Computed values

| Compound | Symmetry | Method | Volume [Å³/atom] |
|---|---|---|---|
| Fe2AuAl | I4/mmm | r²SCAN | 13.8 |
| Na3PaHf2Te6 | P-1 | r2SCAN+rVV10 | 28.6 |